DFT results

SnMg₆O₈ (Fm3̄m)
functional: optB88-vdW
remark: doubtful
hole mass (harmonic mean over directions): 1.596 m_e

C₆H₇NO₃ (P2₁/m), at 1.5 GPa
functional: LDA
remark: doubtful
hole mass (harmonic mean over directions): 2.229 m_e

HgLiPS₄ (I4̄)
functional: r2SCAN+rVV10
volume: 23 Å³ per atom

HfKCs₂OF₅ (I4mm)
functional: MS2
mean electron effective mass: 0.49 electron masses

GaInSTe (Ima2), at 4.5 GPa
functional: r2SCAN
lattice constant a: 6.659 Å
lattice constant b: 7.531 Å
lattice constant c: 7.740 Å
density: 5.890 g/cm³
mean distance to the nearest neighbour: 2.718 Å
longest distance from Ga to its first shell of neighbours: 3.329 Å

TaRbBr₃ (P6₃/mmc)
functional: PET-OMat-S (machine-learned potential)
elastic constant C44: 7.91 GPa
Poisson's ratio (Hill average): 0.298

Pd₃RuGe₄ (Pm)
functional: TASK
density of states within about 0.2 eV of the Fermi level: 0.320 states/eV per atom

LiAs3O8 (C2/m)
functional: r2SCAN
volume: 12 Å³ per atom

Mg₂Be₄SeTe₅ (Cm), at 3 GPa
functional: r2SCAN
remark: doubtful
mean electron effective mass: 0.37 electron masses

CoPdZrSi2 (F222)
functional: OFR2
remark: doubtful: it includes the strain energy of another functional's geometry
formation energy: -0.8 eV per atom

PdZrHfS₆ (P1), +2% biaxial strain in the (010) plane
functional: HSEsol
theoretical smallest direct gap: 1.592 eV

SnGe₄Pb₇ (P3m1)
functional: PBEsol
volume: 27 Å³ per atom